1. short-circuited TiN(111)/AlN(0001)/TiN(111) capacitor with a wurtzite film and Ti-terminated electrodes, 8 cation planes thick, rock-salt TiN strained to fit the film, abrupt single-domain model, with 2/3 N added for each outermost cation at its top interface, polarized away from the top interface: spin-polarized r2SCAN+rVV10 on geometries relaxed without spin (remark: not checked against measurements; an electrode reconstructed; includes any change in the interface's reconstruction) uncorrected reaction energy for N uptake by the stoichiometric interface from N2 at 0 K -0.24 eV per N added
2. shorted FeCAP made of (001)-oriented Pca21 HfO2 and W(110) electrodes, 8 cation planes thick, bcc W strained to fit the film, abrupt single-domain model, polarization counted from cubic fluorite, with 1/2 N added for each outermost cation at its top interface, polarized away from the top interface: r2SCAN+rVV10 (remark: not checked against measurements; includes any change in the interface's reconstruction) uncorrected reaction energy for N uptake by the stoichiometric interface from N2 at 0 K -2.26 eV per N added
3. short-circuited W(110)/wurtzite Al0.67Sc0.33N(0001)/W(110) capacitor, 8 cation planes thick, ordered alloy with zigzag chains of the rarer cation, bcc W strained to fit the film, abrupt single-domain model, with 2/3 N added for each outermost cation at its top interface, polarized away from the top interface: PBEsol with a finer k-mesh on r2SCAN+rVV10 geometries (remark: not checked against measurements; an electrode reconstructed; includes any change in the interface's reconstruction) uncorrected reaction energy for N uptake by the stoichiometric interface from N2 at 0 K -0.66 eV per N added